Calculated properties

Calculations on the (010) Si2N2O surface (space group Cmc21) (11.1 Å thick layer) with HSE06@PBE yield a computed E_gap of 4.55 eV.